Simulation summary

When the gas-phase negative-ion formation process SiH + e⁻ → H⁻ + Si is calculated with PBE0-D3(BJ)//ωB97X-D3(BJ) (remark: not checked against measurements), the thermochemical threshold energy at 0 K is 2.39 eV.